DFT results

Calculations on cubic TiPbO3 in Pm-3m, No. 221 (started as Pmmm) with AM05 yield a ΔE (vs. P4mm phase) of 25.99 meV atom⁻¹.
Calculations on cubic TiBaO3 with PBE yield a ΔE (vs. P4mm phase) of 11.49 meV atom⁻¹.